Formula & Symmetry & Case & Method & Remark & Result \\
\hline
Sr2ZrRuO6 & I4/m & -4.5% biaxial strain in the (001) plane & PBEsol & doubtful: the average over energy may be far from the value at the Fermi level itself, and can even change the other way & density of states within about 0.2 eV of the Fermi energy 0.294 states/eV per atom \\
monoclinic Hf2ZrTiO8 & C2/m & - & LDA (VWN) & - & theoretical direct band gap 1.877 eV \\